DFT (r2SCAN) predicts that the (010) surface of wolframite-type MnMoO4 [P2/c] has an ionization energy of 5.52 eV.
DFT (r2SCAN) gives a (01-11)-oriented Th2(CN2)N2 surface [P-3m1, No. 164] an ionization energy of 4.34 eV.
DFT (r2SCAN) predicts that the (102) surface of ZnBeS2 [I-42d] has an ionization energy of 6.56 eV.
DFT (r2SCAN) gives a (112)-oriented Be2SeS surface [P-4m2, No. 115] an ionization energy of 6.44 eV.
r²SCAN+rVV10 predicts that a (130)-oriented BaErCuS3 surface [Cmcm, No. 63] (remark: 4f levels left out) has an ionization energy of 4.05 eV.
r²SCAN+rVV10 predicts that the (102) surface of Cd4TeSe2S [I-42m] has an ionization energy of 5.87 eV.
r²SCAN+rVV10 gives the (0001) surface of Ca2Ga2Se5 [P-3m1] an ionization energy of 5.40 eV.
r²SCAN+rVV10 predicts that a (100)-oriented CdUF6 surface [Fm-3m, No. 225] has an ionization energy of 5.37 eV.
r²SCAN+rVV10 predicts that a (01-15)-oriented Sb3Se4 surface [R-3m, No. 166] has an ionization energy of 4.96 eV.
r²SCAN+rVV10 gives a (110)-oriented NaGaTe2 surface [I4/mcm, No. 140] an ionization energy of 3.99 eV.
r²SCAN+rVV10 gives a (10-1)-oriented Li3Ba2NbN4 surface [C2/c, No. 15] an ionization energy of 2.16 eV.
r²SCAN+rVV10 gives a (110)-oriented Hf2TiO6 surface [P42/mnm, No. 136] an ionization energy of 7.78 eV.